Calculated properties

Formula, Symmetry, System, Method, Electronic permittivity by independent particles with spin-orbit coupling
NaBiO2, "C2/c, monoclinic", "gap: HSE06, wavelength: 589, thickness: 500", "PBE with spin-orbit coupling, by independent particles and with the shift to HSE06's gap", 5.39